First-principles data

SG4 predicts that rhombohedral SnCuAu$_2$ (R3m, No. 160) has an average volume per atom of 18.4 Å3/atom. HSE predicts that cubic FeVSb (F$\bar{4}$3m, No. 216) (at 2.5 GPa) has an average volume per atom of 15.3 Å3/atom.